When the (001) surface of BaNi2As2 (C2/m) (7.8 Å film) is calculated with DFT (PBEsol), the electronic density of states near the Fermi level (within about 0.2 eV) is 0.561 states/eV per atom.
When the (001) face of MnFe₆ (C2/m, No. 12) (thickness t = 7.2 Å) is calculated with DFT (PBEsol) (remark: doubtful), the electronic density of states near the Fermi level (within about 0.2 eV) is 2.124 states/eV per atom.
When hexagonal close-packed Ti is calculated with DFT (PBE), the electronic density of states near the Fermi level (within about 0.2 eV) is 1.083 states/eV per atom and the average electron speed at the Fermi level is 2.727 10⁵ m/s.
We ran r2SCAN meta-GGA on the (101) face of Ni₂TlS₂ (I4/mmm, No. 139) (thickness t = 7.1 Å) and found that its electronic density of states near the Fermi level (within about 0.2 eV) is 0.862 states/eV per atom.
When the (100) face of SrPtGe₃ (I4mm, No. 107) (thickness t = 6.7 Å) is calculated with DFT (PBEsol) (remark: doubtful), the electronic density of states near the Fermi level (within about 0.2 eV) is 0.459 states/eV per atom.
We ran DFT (PBEsol) on a (110) film of LuSe (ca. 10 Å thick, outermost lutetium exchanged for tin) and found that its electronic density of states near the Fermi level (within about 0.2 eV) is 0.478 states/eV per atom.
We ran PW91 on the (110) surface of Heusler FeCo2In (Fm-3m) (8.3 Å film) and found that its electronic density of states near the Fermi level (within about 0.2 eV) is 0.913 states/eV per atom, its spin polarization around the Fermi energy is -45.87 % and its max. atomic spin moment ms is 2.847 μ_B.
When a sheet of ZrPbPBr (Pmn2₁, No. 31) (2 layers thick) is calculated with PBE+D3(BJ), the electronic density of states near the Fermi level (within about 0.2 eV) is 0.427 states/eV per atom.
We ran DFT (PBEsol) on CoNi₂Cu₂ (I4/mmm, No. 139) and found that its electronic density of states near the Fermi level (within about 0.2 eV) is 0.741 states/eV per atom, its spin polarization around the Fermi energy is -53.05 % and its max. atomic spin moment ms is 1.646 μ_B.
When the (110) face of B2 HfRu (Pm-3m, No. 221) (thickness t = 13.6 Å) is calculated with revPBE, the electronic density of states near the Fermi level (within about 0.2 eV) is 0.529 states/eV per atom.
We ran DFT (PBEsol) on the (001) face of Co₅Ni (P2/m, No. 10) (thickness t = 18.0 Å) and found that its electronic density of states near the Fermi level (within about 0.2 eV) is 1.123 states/eV per atom, its spin polarization around the Fermi energy is -72.30 % and its max. atomic spin moment ms is 1.727 μ_B.
We ran DFT (PBE) on the (100) face of Si₃C₂Ge (Imm2, No. 44) (thickness t = 4.9 Å) and found that its electronic density of states near the Fermi level (within about 0.2 eV) is 0.523 states/eV per atom.
When TiSnS₄ (P2/m, No. 10) is calculated with PBE+D3(BJ), the electronic density of states near the Fermi level (within about 0.2 eV) is 0.160 states/eV per atom.
We ran DFT-LDA on the (001) surface of HfNbO4 (P21/c) (8.0 Å film) and found that its electronic density of states near the Fermi level (within about 0.2 eV) is 0.643 states/eV per atom.
When the (10-10) face of Hf₂S (P6₃/mmc, No. 194) (thickness t = 5.9 Å) is calculated with DFT (PBEsol), the electronic density of states near the Fermi level (within about 0.2 eV) is 1.219 states/eV per atom.
When the (111) face of Cu3Au-type ZrIr₃ (thickness t = 11.5 Å) is calculated with BLYP, the electronic density of states near the Fermi level (within about 0.2 eV) is 1.012 states/eV per atom.